Calculated properties

r2SCAN gives Pt8Zr33N30 in P-1 a D_calc of 9.06 g/cm3, an E_coh of 7.05 eV/atom and a D(EF) of 0.23 per eV per atom.
r2SCAN gives KBaGaTeO6 in F-43m, No. 216 a net magnetization of 0.00 μB/atom.
r2SCAN+rVV10 predicts that HfZrSe4 in P2/m has a bulk modulus of 35 GPa.
r2SCAN+DMFT at 600 K with a fixed double counting gives CoNi12Ga2Sb in I4/mmm, No. 139 (double counting: fixed, kelvin: 600) a DMFT magnetic-ion character of the band-edge states (lesser of the two edge values, 0 if there is no gap or a broad band defines it) of 0.00 %.
r2SCAN+U gives Ti21W2O48 in Pmm2 a net magnetization of 0.00 μB/atom.
r2SCAN+rVV10 predicts that BaTm2Se4 in Pnma, No. 62 has an enthalpy of formation of -2.31 eV/atom.
r2SCAN predicts that Tm3Pt3Ga8(001) surface in Immm, No. 71 has a surface energy of 1.33 J/m^2.
PBEsol gives MoC in Immm, No. 71 an enthalpy of formation of -0.08 eV/atom. As measured, MoC (phase not stated) has a formation enthalpy of -2 kcal/mol (298 K).
r2SCAN predicts that a neutral silver vacancy defect in Ag2MgSn3Se4S4 in C2/m, No. 12 has a change in net magnetic moment per vacancy of 1 μB.
r2SCAN+rVV10 predicts that Cs2WO4 in Cmcm, No. 63 has a calculated smallest valence-to-conduction band separation at the same k-point of 4.88 eV.
PBEsol predicts that Hf3C2As2 in R-3m, No. 166 has a net magnetization of 0.00 μB/atom.
r2SCAN predicts that SrLa3V4O12 in Pm, No. 6 has a max. atomic moment of 1.29 μB, a magnetisation μ0M of 0.00 T, a spin polarization ratio at the Fermi energy (absolute value) of 0.00 % and an energy of the lowest non-ferromagnetic order relative to the ferromagnetic state of -19 meV per magnetic atom.
r2SCAN+rVV10 predicts that the (120) surface of ZnTiN2 in Pm (remark: may be polar) has a surface energy of 1.97 J/m^2.
r2SCAN+rVV10 predicts that NiSn3As4(114) surface in I-42m, No. 121 (no spin) has a surface energy of 0.71 J/m^2.
r2SCAN predicts that RbScF4 in Cmcm, No. 63 has a D_calc of 3.23 g/cm3, an energy relative to the most stable decomposition products of 8 meV/atom and an E_coh of 5.26 eV/atom.
HSE06 predicts that Cd14SnSe16 in Cm, No. 8 has a calculated E_gap of 1.28 eV.